First-principles data

Formula & Space group & System & Functional & Remark & Result & measured \\
\hline
Zn₅Cd₅S₂Te₈ & P1, #1 & - & PBE0@PBE & - & calculated widest gap near the Fermi level 1.759 eV; calculated gap between filled and empty levels 1.759 eV & - \\
SnNbS₂Se₂ & Pm, #6 & ultrathin sheet, 3L & PBE+D3(BJ) & - & cleavage energy 0.42 J/m2 & - \\
Zn₅SSe₂Te₂(112̄0) & R3m, #160 & film thickness 4.1 Å & LDA & - & ionization potential 5.83 eV & - \\
SnGe₄SeTe₄ & Cm, #8 & V(Ge)⁰ defect (site 4 of 4), 30-atom host supercell, chemical potentials taken from the elemental phases & rVV10 & - & formation energy 0.93 eV & - \\
2H-MoSe₂ & P6₃/mmc, #194 & biaxially strained by +3.6% in the (0001) plane & PBE & - & calculated widest gap near the Fermi level 0.679 eV; calculated gap between filled and empty levels 0.679 eV & unstrained MoSe2 (layer-type, P63/mmc): band gap = 1.1 eV \\
SrBaF₄(112̄0) & R3̄m, #166 & film thickness 8.6 Å & LDA & - & ionization potential 6.47 eV & - \\
BiSbSeTe₂ & - & ultrathin sheet & PBEsol & doubtful & ionization potential 5.00 eV & - \\
B2 AlIr & - & - & PBEsol & - & volume 13.4 Å³/atom & - \\